Computed values

rhombohedral CdMg4S5 in R3m, No. 160 was studied in PET-MAD-S 1.6 (machine-learned potential), where its bulk modulus B0 equals 58 GPa.

Within PBE+D3, rhombohedral Ag2BiPO6 in R3, No. 146 (remark: doubtful: the average over energy may be far from the value at the Fermi level itself, and can even change the other way) is found to have a mean density of states in a window of roughly ±0.2 eV centred on EF of 0.158 states/eV per atom.

Within DFT-PBEsol, rhombohedral TiSiC2 in R3m, No. 160 (remark: doubtful) is found to have an electron effective mass of 0.77 mₑ.

orthorhombic W5Mo in Cmmm, No. 65 was studied in DFT-PBEsol, where its mean density of states in a window of roughly ±0.2 eV centred on EF equals 0.503 states/eV per atom.